[r2SCAN+SOC] LaScAl2 [Fm-3m], neutral La vacancy, 32-atom cell, from the pure elements: ΔEf = 0.82 eV
[r2SCAN] C11b Ti2Pd, Bi on the Ti site (Bi_Ti), 25% Bi doping: a-axis lattice constant = 2.967 Å, c = 11.78 Å, average bond length at the dopant site (14 nearest neighbors) = 3.072 Å, ΔV/V (per-atom volumes) = 8.516 %